Computed values

When gaseous GaH3(NH3) (name: amminetrihydridogallium) is calculated with ωB97M-V//ωB97X-D3(BJ), the E_cation(relaxed, weakly bound fragments) − E_cation(neutral geometry) is -1.56 eV.
We ran ωB97M-V//ωB97X-D3(BJ) on gaseous Ru(CO)4(N2) (name: tetracarbonyl(dinitrogen)ruthenium) and found that its energy of the optimised cation relative to the vertically ionised molecule is -1.15 eV.